Computed values

Within r2SCAN, Sn6STe5 in P-3m1 (pressure: 2 GPa) (remark: without LO-TO splitting) is found to have a top optical phonon of 190 cm⁻¹.